formula  case  method  remark  result
Al₂O₃ (amorphous)  reaction Al-O + H2O → Al-OH + H-O of one molecule with one Al-O bond, at one 1.78 Å bond picked as typical, with the attacked Al bonded to 5 O, and the leaving O to 3 Al at angles of 129° and 136° to the bond  r²SCAN+rVV10  this method missed its lab check on reaction energies; a learned potential made the glass; other bonds change too; the search is unsure in glasses with a metal; the attacked bond doesn't fully break  reaction energy relative to the gas-phase molecule and the pristine glass (negative = exothermic) 0.31 eV
splitting of adsorbed BHN(C(CH₃)(NCH₃))(CH₃) into surface-bound BH and N,N'-dimethylacetamidinate fragments on the (101̄5) face of ruthenium  Me-amd: N,N'-dimethylacetamidinate  RPBE//rev-vdW-DF2  not checked against measurements; a bond is so stretched that an adsorbate may be little more than its pieces  reaction energy with each species adsorbed separately -0.12 eV
Al(CH₃)₃_ads + MoO₂I₂_ads → Al(CH₃)₃I_ads + MoO₂I_ads over Mo(110)  -  optB88-vdW//rev-vdW-DF2  this method puts whole depositions too far uphill; an adsorbate has partly split; a pose with a barely broken bond is lower; a bond is so stretched that an adsorbate may be little more than its pieces  reaction energy with each species adsorbed separately 0.74 eV
cyclo[CH₂CH₂CH₂CHCH₂CH₂CHCH]* → cod* + H* on Cu(111)  cod: 1,5-cyclooctadiene  rev-vdW-DF2  not checked against measurements  reaction energy with each species adsorbed separately -0.11 eV
low-cristobalite SiO₂(101) with 4.9 single silanol groups per square nanometre  reaction O-Mo(NtBu)2(NMe2)* → O-Mo(NtBu)(NMe2)(NH)* + Me2C=CH2 (alkene elimination; following O-H* + Mo(NtBu)2(NMe2)2 → O-Mo(NtBu)2(NMe2)* + HNMe2; the grafted Mo is bonded to one O of the surface), 1.63 nm² cell  r²SCAN+rVV10  not checked against measurements  ΔE_rxn (separated products) 2.14 eV; ΔE_rxn (separated products, best site found) 1.32 eV; energy of reaction to the adsorbed products (desorption not included) 1.58 eV; desorption energy of the gaseous product 0.56 eV
surface reaction Ta((CH₃)₃CNH₂)(NH)(ads) → Ta(NH)(ads) + (CH₃)₃CNH₂(ads) on N-terminated ε-TaN(101̄1)  -  optB88-vdW//rev-vdW-DF2  this method puts whole depositions too far uphill  reaction energy with each species adsorbed separately -0.26 eV
the reaction CH2CHCO* → CHCHCO* + H* on Rh(111)  -  RPBE//rev-vdW-DF2  not checked against measurements  reaction energy with each species adsorbed separately 0.11 eV
Ge(100)-p(2×2) with tilted dimers and no adsorbates  reaction Hf(NMe2)3* → Hf(NMe2)2* + NMe2* (further dissociation; following Hf(NMe2)4 → Hf(NMe2)3* + NMe2*; the grafted Hf is bonded to three Ge of the surface), 1.28 nm² cell  RPBE//r²SCAN+rVV10  not checked against measurements  reaction energy ΔE 2.13 eV; reaction energy into the product at the optimal site identified 1.42 eV
the reaction CH3N(C)CHC* → CH3NC* + CHC* on Ni(111)  -  RPBE//rev-vdW-DF2  not checked against measurements  reaction energy with each species adsorbed separately -0.06 eV
OH-terminated amorphous HfO₂ (6.7 OH nm⁻²)  reaction O-H* + Hf(MeCp)2Me2 → O-Hf(MeCp)2Me* + CH4 (Hf(MeCp)2Me2 = dimethylbis(methylcyclopentadienyl)hafnium) at a full inhibitor layer of (dimethylamino)trimethylsilane (bound by SiMe3(NMe2) + H* → SiC3H9* + C2H7N; 2.5 per nm²), 1.19 nm² cell  HSE06-D3(BJ)//r²SCAN+rVV10  not checked against measurements; a surface atom is drawn up, over an unknown barrier; one patch of a glass that a learned potential made  reaction energy from the separated reactants to the adsorbed products -1.11 eV; reaction energy between isolated reactants and isolated products -0.86 eV
dissociation of adsorbed CH₃CH₂C into adsorbed CH₃CHC and H on the Ni/Si-terminated NiSi(111) surface  -  r²SCAN+rVV10//rev-vdW-DF2  not checked against measurements  reaction energy with each species adsorbed separately -0.46 eV
clean C54-TiSi₂(001) surface  reaction C5H13O2Si* → C3H7* + C2H6O2Si* at a full inhibitor layer of trimethoxy(propyl)silane (bound by Si(nPr)(OMe)3 → SiC5H13O2* + CH3O*; 1.3 per nm²), 1.57 nm² cell  RPBE//r²SCAN+rVV10  r2SCAN+rVV10 missed its lab check on layers' densities and losses; other bonds change too; the products may lie far above their lowest places; the slab has a lower form  reaction energy before product desorption 0.65 eV
amorphous Si₃N₄ surface with 4.3 NH₂ nm⁻² and 4.3 NH nm⁻²  reaction N-H* + Mo(NMe2)4 → N-Mo(NMe2)3* + HNMe2 (Mo(NMe2)4 = tetrakis(dimethylamido)molybdenum), 1.16 nm² cell  optB88-vdW//r²SCAN+rVV10  not checked against measurements; its edge-sharing tetrahedra may be unusually reactive; one patch of a glass that a learned potential made; the slab has a lower form  reaction energy between isolated reactants and isolated products -0.54 eV
Si(110) at 1 ML H coverage (one H on every top-layer Si)  reaction SiH4 → SiH3* + H* (opening one of the surface's Si-Si bonds), 1.25 nm² cell  optB88-vdW//r²SCAN+rVV10  not checked against measurements  reaction energy from the separated reactants to the adsorbed products 0.86 eV
hydrogenated amorphous silicon carbonitride (a-SiCN:H, 39 at.% H, Si₃₆N₂₂C₂₈H₅₄ cell)  reaction Si-N + HF → Si-F + H-N of one molecule with one Si-N bond, at one 1.79 Å bond picked for a low product, with the attacked Si bonded to 4 N, and the leaving N to 3 Si at angles of 112° and 127° to the bond  PBE0-D3(BJ) on r²SCAN+rVV10 geometries  the same calculation in r2SCAN+rVV10 missed its lab check on reaction energies; the glass is a bond-switching model; the molecule splits at another bond first  reaction energy relative to the gas-phase molecule and the pristine glass (negative = exothermic) -2.08 eV
the reaction CH2CH* → C2H2* + H* on Ni-terminated δ-Ni2Si(100) (axes b < a < c)  -  r²SCAN+rVV10//rev-vdW-DF2  not checked against measurements  reaction energy with each species adsorbed separately 0.32 eV
W(110) (clean surface)  reaction SiMe2(nOct)(NMe2) → SiMe2(nOct)* + NMe2* (SiMe2(nOct)(NMe2) = (dimethylamino)dimethyl(octyl)silane), 1.48 nm² cell  RPBE//r²SCAN+rVV10  not checked against measurements  reaction energy from the separated reactants to the adsorbed products, with the surface annealed 0.06 eV
loss of one Br atom from adsorbed AlH₃Br to the surface, forming AlH₃* and Br*, on Al-terminated Al₃Ta(110)  -  r²SCAN+rVV10//rev-vdW-DF2  this method puts whole depositions too far uphill  reaction energy with each species adsorbed separately -0.05 eV